Calculated properties

When P21/c Pt5Se4(001) on Amm2 BaTiO3(010) is calculated with r²SCAN+rVV10 (remark: this method failed a lab check: work of separation), the work of separation is 0.62 J m-2.
When 2L-CoI2 is calculated with r²SCAN+rVV10, the work of separation is 0.219 J m-2, the interfacial shear stiffness is 9.4 GPa/nm and the interlayer gap d_gap (nucleus to nucleus) is 3.543 Å.
When Cmcm ScGe(111) on P-3m1 ZrSe2(0001) is calculated with r²SCAN+rVV10 (remark: this method failed a lab check: work of separation), the work of separation is 0.72 J m-2.
We ran r²SCAN+rVV10 on Ni(111) deposited on BN(0001) (layered boron nitride structure) (remark: this method failed its lab check) and found that its work of separation is 0.51 J m-2, its interfacial work of adhesion (bounded above by 2γ of the metal) is 0.51 J m-2 and its contact angle is 143 deg. In experiments on Ni on BN (cubic), the work of adhesion is 0.465 J/m² (polycrystal, liquid metal, high pressure high temperature contact, from solidified droplets, wetting angle).